tetragonal Hf4NiIr [I422, #97]
functional: DFT-r2SCAN
formation energy: -0.53 eV/atom

tetragonal La2Ni3PtSb4 [P-4m2, #115]
functional: DFT-r2SCAN
formation energy: -0.80 eV/atom